With r²SCAN, we obtain for orthorhombic CuMgSbO4 [Imma] a rigidity modulus of 52 GPa and a Young's modulus (Y) of 137 GPa. Calculations on tetragonal Sc4SbO4(AsO4)3 [P-4m2] with r²SCAN yield a rigidity modulus of 69 GPa and a Young's modulus (Y) of 180 GPa.